Q: What does LDA on r²SCAN+rVV10 geometries give for a free-standing Hf0.5Zr0.5O2 slab (parent phase: monoclinic P21/c, orientation: (010), cation layers: 5) (alternating Hf and Zr planes, bare surfaces) (remark: not checked against measurements)?
A: The specific surface energy (mean of both faces) is 1.6 J/m², the ΔE_tot w.r.t. the bulk P21/c phase is 545.7 meV per cation and the absolute vacuum-level difference between the two surfaces is 0.02 eV.